Simulation summary

Task: estimate the HSE06+D3 result for NbSe2Cl2 (P-1).
Answer: calculated min. direct gap 1.86 eV, calculated density 4.76 g/cm3 and energy relative to competing phases -17 meV per atom

Task: estimate the HSE result for RbInBr$_2$ (rubidium indium bromide) (No. 141).
Answer: calculated min. direct gap 3.06 eV

Task: estimate the HSE result for UWO$_6$ (uranium tungsten oxide) (No. 225).
Answer: calculated min. direct gap 3.36 eV

Task: estimate the HSE result for CaTiN$_2$ (calcium titanium nitride) (No. 129).
Answer: calculated min. direct gap 1.94 eV